Calculated properties

When the reaction (MeCp)* → cyclo[C(CH2)CHCHCHCH]* + H* on Ru(0001) is calculated with optB88-vdW//rev-vdW-DF2 (remark: not checked against measurements), the reaction energy (each species adsorbed separately) is -0.52 eV.

When Hf0.5Zr0.5O2 in the antipolar Pbca structure with a cation-site Ce doping level of 25% (stress-free, one quasi-random Hf12Zr12Ce8O64 cell) is calculated with DFT (PBEsol) (remark: not checked against measurements), the energy relative to the polar Pca21 phase is 2.4 meV per formula unit.

We ran DFT (r2SCAN) on O interstitial near the amorphous HfO2/amorphous InGaZn4O7 interface (1.9 Å into the amorphous HfO2 from interface 1, bonded to 2 Hf + 1 O at charge +2, bonded to 4 Hf at charge -2, Fermi level at the VBM of amorphous InGaZn4O7, against O2 molecules) (remark: one site in one model; not checked against measurements) and found that its formation energy (charge +1) is 0.35 eV, its formation energy (charge 0) is 0.62 eV, its formation energy (charge -1) is 1.67 eV and its formation energy (charge -2) is 2.32 eV.

We ran DFT (r2SCAN) on a Zn atom (bonded to 5 O; to 4 O without the defect; 3.17 Å from the defect) at interstitial H (charge -1; as a hydroxyl; nearest metals Ga at 2.4 Å, Ga at 2.5 Å, Zn at 2.5 Å, Zn at 3.2 Å and In at 3.4 Å) in low-density a-InGaZnO4 model with ρ = 4.75 g·cm⁻³ (remark: not checked against measurements; a learned potential made the glass; metals trap two of the electrons, and in HSE06 such forms are almost never as stable as charge +1; includes a lasting rearrangement of the glass; without the cell's charged background, about 0.2 eV higher per unit of positive charge; with the core hole its sign may differ) and found that its initial-state Zn 1s binding-energy shift (relative to its element's mean in the defect-free film) is 0.30 eV and its initial-state Zn 1s binding-energy shift (relative to the same atom without the defect) is 0.53 eV.

We ran ωB97M-V//ωB97X-D3(BJ) on gaseous GeMe3Et (name: ethyltrimethylgermane) and found that its C 2p share of the orbital emptied by vertical ionization is 64 %, its Ge 4p share of the orbital emptied by vertical ionization is 17 %, its H 1s share of the orbital emptied by vertical ionization is 15 % and its root-mean-square radius of the orbital emptied by vertical ionization is 2.0 Å.

We ran rev-vdW-DF2//r2SCAN+rVV10 on the reaction Mo(MeCp)(CO)2(NO) → O* + C8H7MoNO2* (Mo(MeCp)(CO)2(NO) = dicarbonyl(methylcyclopentadienyl)(nitrosyl)molybdenum) at a full inhibitor layer of (dimethylamino)trimethylsilane (bound by SiMe3(NMe2) → SiC5H14N* + ½ H2; 2.0 per nm²), less one molecule per cell, on pristine W(110) (1.48 nm² cell) (remark: not checked against measurements) and found that its reaction energy (from the separated reactants to the adsorbed products) is -7.46 eV.

When the point defect Co_Cd in wurtzite cadmium monosulfide (P63mc) (with the pure elements as reservoirs) is calculated with rev-vdW-DF2 with HSE06 band edges (remark: not checked against measurements), the formation energy with Fermi level in mid gap is 1.24 eV and the most stable charge with Fermi level in mid gap is 0.00 e.

When the reaction TiCpCl3* → TiCl3* + (Cp)* on Al-terminated γ-TiAl(110) is calculated with harmonic transition-state theory on RPBE//rev-vdW-DF2 (remark: may include the slab's own magnetism; DFT didn't follow the whole path; the saddle is mainly another motion than the bond's breaking), the log10 of the forward rate constant in s⁻¹ (200 °C) is -4.6, the log10 of the forward rate constant in s⁻¹ (300 °C) is -1.7, the log10 of the forward rate constant in s⁻¹ (400 °C) is 0.4, the log10 of the backward rate constant in s⁻¹ (300 °C, per site at unit coverages) is -1.3 and the log10 of the reaction probability per collision from the gas (300 °C) is -17.0.

When the gas-phase reaction Zr(N(CH3)2)3Cp → Zr(CH3NCH2)(N(CH3)2)Cp + HN(CH3)2 is calculated with ωB97M-V//PBE0-D3(BJ) (remark: not checked against measurements), the reaction enthalpy at 298 K is 202.9 kJ/mol.

When one NH3 molecule in a-SiOC (9 at.% C, H-free, Si42C10O64 supercell) (at one cell's lowest site, centred 2.31 Å from the nearest atom of the undisturbed glass, closest contact N to Si 2.00 Å) is calculated with r2SCAN on r2SCAN+rVV10 geometries (remark: not checked against measurements; the glass is a bond-switching model; for the intact gas, which may also react with the glass), the solution energy (from the free gas, negative if bound) is -0.86 eV.

When the reaction SiHCl(g) + H* → SiH2Cl* (insertion in a surface bond) at a surface C atom on H-covered (000-1) surface of 4H-SiC (0.98 nm² cell) is calculated with rev-vdW-DF2//r2SCAN+rVV10 (remark: not checked against measurements), the activation barrier (from the adsorbed state) is 0.98 eV, the transition-state energy (relative to the separated reactants) is 0.60 eV, the reverse barrier is 2.93 eV and the overall barrier (largest rise from any state to a later one) is 0.98 eV.

When the reaction O-H* + Mo(NtBu)2(NMe2)2 → O-Mo(NtBu)2(NMe2)* + HNMe2 (Mo(NtBu)2(NMe2)2 = bis(tert-butylimido)bis(dimethylamido)molybdenum) at a full inhibitor layer of (dimethylamino)trimethylsilane (bound by SiMe3(NMe2) + H* → SiC3H9* + C2H7N; 2.7 per nm²) on amorphous Al2O3 with 7.2 OH per nm² (1.11 nm² cell, gas at 10 Pa) is calculated with transition-state theory on r2SCAN+rVV10 (remark: not checked against measurements; crowded by its periodic images; one patch of a glass that a learned potential made; the slab has a lower form; with estimated vibrations), the log10 of the net rate per site in s⁻¹, ignoring competing reactions (150 °C) is -30.3, the log10 of the net rate per site in s⁻¹, ignoring competing reactions (250 °C) is -25.6 and the log10 of the net rate per site in s⁻¹, ignoring competing reactions (350 °C) is -22.4.

When the point defect C_O in alpha-quartz silicon(IV) oxide (net spin 1 μB at charge +1 and 2 μB at charge 0, in a metastable form at charge +1) is calculated with DFT (r2SCAN) (remark: one charge is never the lowest (negative U)), the mass-weighted displacement ΔQ between the charge states (+1/0) is 2.18 amu^½ Å and the largest displacement of an atom between the charge states (+1/0) is 0.22 Å.

When TiO2 in the rutile structure with In on 2 of the Ti sites and H on 2 of the interstitial sites in 8 formula units (lowest arrangement found, stress-free, space group Ima2, the ideal rutile cell's axes a ≤ b) is calculated with DFT (PBEsol) (remark: the same calculation in r2SCAN+rVV10 missed its lab check; undoped rutile TiO2 comes out much too soft), the soft-mode frequency along a is 219 cm-1, the soft-mode frequency along b is 219 cm-1, the soft-mode frequency along c is 141 cm-1, the soft-mode share of the ionic permittivity along a is 0.58, the soft-mode share of the ionic permittivity along b is 0.58 and the soft-mode share of the ionic permittivity along c is 0.19.

We ran DFT (PBEsol) on scandium-doped wurtzite GaN (41.7% of cation sites) ((0001) film at -1% biaxial strain, one quasi-random Ga28Sc20N48 cell) (remark: the same calculation in r2SCAN+rVV10 missed its lab check) and found that its optical permittivity perpendicular to c is 6.28 and its optical permittivity along c is 6.52.

We ran scalar-relativistic r2SCAN on the Al–Br pair (neutral atoms, isolated) (lowest electronic state found, positive if the Br end is positive) and found that its dipole moment (1.1 Å apart) is 2.84 D, its dipole moment (1.2 Å apart) is 2.76 D, its dipole moment (1.3 Å apart) is 2.68 D, its dipole moment (1.4 Å apart) is 2.59 D, its dipole moment (1.5 Å apart) is 2.43 D and its dipole moment (1.6 Å apart) is 2.19 D.